Simulation summary

formula	symmetry	case	functional	remark	result
Zn$_4$SiGe$_3$O$_{12}$	Cm, no. 8	biaxial ε$_∥$ = +2%, (010) plane	rigid-ion Morse (force field)	-	strain energy 2.778 meV per atom; average in-plane stress (σ$_{xx}$ + σ$_{yy}$)/2 (tensile > 0) 1.538 GPa
iron (Fe)	Fm$\bar{3}$m, no. 225	under uniaxial strain of +1.5% in the [111] direction, other dimensions fixed	PET-OMat-S (machine-learned potential)	-	strain energy 1.888 meV per atom; tension-positive uniaxial stress 3.779 GPa
VMgF$_6$	C2/m, no. 12	biaxial ε$_∥$ = -1%, (100) plane	MACE-MPA-0+D3(BJ) (machine-learned potential)	-	strain energy 0.820 meV per atom; average in-plane stress (σ$_{xx}$ + σ$_{yy}$)/2 (tensile > 0) -0.909 GPa
Zn3N2	Fmmm	-3.6% uniaxial strain along [001]	PET-MAD-S 1.6 (machine-learned potential)	-	strain energy 15.77 meV per atom; tension-positive uniaxial stress -12.57 GPa
Ni$_2$PtCoSi$_4$	Pm, no. 6	+1% uniaxial deformation along [100]	DFT (PBEsol)	doubtful	strain energy 0.711 meV per atom
Cr3WTi2C6	C2/m	-3% uniaxial strain along [010]	PET-OMat-S (machine-learned potential)	-	strain energy 10.64 meV per atom; tension-positive uniaxial stress -12.18 GPa
Nb$_2$ScO$_6$	P2$_1$, no. 4	-1% uniaxial deformation along [100]	PET-OMat-S (machine-learned potential)	-	strain energy 0.513 meV per atom; tension-positive uniaxial stress -1.338 GPa
Sn$_2$NiCu$_4$Ag	Pm, no. 6	biaxially strained by +2% in the (010) plane, cell otherwise fixed	SevenNet-0 (machine-learned potential)	-	strain energy 8.008 meV per atom; average in-plane stress (σ$_{xx}$ + σ$_{yy}$)/2 (tensile > 0) 3.864 GPa